{"compound": "C12H12Cl4N2Ni", "space_group": "P-1, no. 2", "system": "constrained to the C12H12Cl4N2Pd lattice", "method": "PBEsol", "conduction-band effective mass [m_0]": 1.01}
{"compound": "LuGeNO2", "space_group": "Imma, no. 74", "method": "PBEsol", "conduction-band effective mass [m_0]": 0.79}